| Crystal | Symmetry | Case | Method | Remark | Result |
|---|---|---|---|---|---|
| RhLaAs | I41md | -0.75% equibiaxial strain in (001) | HSE06 | - | computed E_gap 0.0 eV |
| ordered Cd0.25Mg0.75S0.5Te0.5 | Pm | - | PBEsol | without LO-TO splitting | highest Γ-point phonon frequency 345 cm-1 |
| ordered Ga0.5Al0.5N | Pmmn | - | evGW0@PBEsol | - | computed E_gap 3.7 eV |
| Mn3SnGe2 | P6/mmm | - | LDA (VWN) | - | net magnetic moment μ 1.0 μ_B/atom |
| Rh4Pt3Ir | R-3m | - | PET-OMat-S (machine-learned potential) | - | V/N 15 Å³ per atom |
| AuScF4 | P4/mmm | - | PBEsol | - | effective mass of electrons 0.58 m_0 |
| D022 Al3Ti | - | - | HSE06 | - | DOS within ~0.2 eV of EF 0.316 states/eV per atom; average band velocity magnitude at EF 6.416 10⁵ m/s |
| TaAlSr2O6 | R-3 | - | r2SCAN | - | computed E_gap 4.2 eV |
| SrPtAs2O8 | C2/m | on the lattice of BaPtAs2O8 | HSE06 | - | computed E_gap 3.1 eV |
| wolframite-type TaScO4 | P2/c | - | HSE06 | - | computed E_gap 5.8 eV |
| Zr3B4 | Immm | - | SG4 | - | V/N 12 Å³ per atom |
| Be2BaP2 | I4/mmm | - | PBEsol | - | K0 72 GPa |